{"formula": "Ba9Pb16Zr8O25Se2S14", "sg": "I4/mmm", "case": "gap: HSE06, wavelength: 365, period: 100, width: 30, height: 150", "xc": "r2SCAN with the gap of HSE06, with independent particles", "index of refraction of the film at 365 nm": 3.57, "extinction coefficient k of the film at 365 nm": 2.37}
{"formula": "Zn₃Ru₈Te₁₉", "sg": "Pmn2₁", "case": "gap: HSE06, wavelength: 365, period: 100, width: 30, height: 150", "xc": "r2SCAN+rVV10 with the gap of HSE06, with independent particles", "index of refraction of the film at 365 nm": 4.11, "extinction coefficient k of the film at 365 nm": 2.39}
{"formula": "BaCu₂O₄", "sg": "I4₁/a", "case": "gap: HSE06, wavelength: 365, period: 100, width: 30, height: 150", "xc": "r2SCAN with the gap of HSE06, with independent particles", "index of refraction of the film at 365 nm": 3.01, "extinction coefficient k of the film at 365 nm": 1.02}
{"formula": "BaCdSi", "sg": "P4/nmm", "case": "gap: HSE06, wavelength: 365, period: 100, width: 30, height: 150", "xc": "r2SCAN, with independent particles", "index of refraction of the film at 365 nm": 2.36, "extinction coefficient k of the film at 365 nm": 3.01}
{"formula": "Sc₃TiRh₄AsTe₃", "sg": "P-42m", "case": "gap: HSE06, wavelength: 365, period: 100, width: 30, height: 150", "xc": "r2SCAN with the gap of HSE06, with independent particles", "index of refraction of the film at 365 nm": 3.72, "extinction coefficient k of the film at 365 nm": 2.46}
{"formula": "AgRh2Ir3Sb4Te8", "sg": "P-3", "case": "gap: HSE06, wavelength: 365, period: 100, width: 30, height: 150", "xc": "r2SCAN+rVV10, with independent particles", "index of refraction of the film at 365 nm": 3.50, "extinction coefficient k of the film at 365 nm": 2.79}
{"formula": "Sr₄Hf₂Ta₉Fe₁₀Sb₁₁S₄", "sg": "I-4m2", "case": "gap: HSE06, wavelength: 365, period: 100, width: 30, height: 150", "xc": "r2SCAN, with independent particles", "index of refraction of the film at 365 nm": 2.97, "extinction coefficient k of the film at 365 nm": 2.43}
{"formula": "TaW₃Cu", "sg": "P4/nmm", "case": "gap: HSE06, wavelength: 365, period: 100, width: 30, height: 150", "xc": "r2SCAN, with independent particles", "index of refraction of the film at 365 nm": 3.20, "extinction coefficient k of the film at 365 nm": 3.04}
{"formula": "Ag₂PbTe₂", "sg": "P-3m1", "case": "gap: HSE06, wavelength: 365, period: 100, width: 30, height: 150", "xc": "r2SCAN with the gap of HSE06, with independent particles", "index of refraction of the film at 365 nm": 2.88, "extinction coefficient k of the film at 365 nm": 3.37}
{"formula": "CaCu₂O₄", "sg": "I4₁/a", "case": "gap: own, wavelength: 365, period: 100, width: 30, height: 150", "xc": "r2SCAN, with independent particles", "index of refraction of the film at 365 nm": 1.85, "extinction coefficient k of the film at 365 nm": 2.21}